{"formula": "C3BrN", "sg": "P2_1/m", "case": "at 2 GPa", "xc": "PBEsol+D3", "lowest Γ-point phonon frequency excluding acoustic modes (imaginary reported as negative) [cm^-1]": 57.77}
{"formula": "HfSnO4", "sg": "I-4m2", "xc": "r²SCAN", "atomic volume [A^3/atom]": 13.8}
{"formula": "Na2TeO4", "sg": "I-42m", "xc": "DFT-LDA", "E_form [eV per atom]": -1.48, "expt.": "Na2TeO4 (phase not stated): formation enthalpy = -313 kcal/mol (298 K)"}
{"formula": "CoRh3S8", "sg": "R-3m", "xc": "HSE", "computed band gap [eV]": 0.00}
{"formula": "Ni4TiMg", "sg": "F-43m", "xc": "vdW-DF-C09", "E_form [eV per atom]": -0.31}
{"formula": "AlGa3P2Bi2", "sg": "C2", "xc": "mBEEF", "remark": "doubtful: the gap is so narrow that the bands may be inverted", "orientationally averaged effective hole mass (harmonic average) [m0]": 0.058}
{"formula": "Cd3ZnBa2Ge4", "sg": "C222", "xc": "r²SCAN+SOC", "atomic volume [A^3/atom]": 24.2}
{"formula": "HfHgCl6", "sg": "R-3", "case": "+1.5% uniaxial strain along [0001]", "xc": "HSE", "computed direct band gap [eV]": 3.356}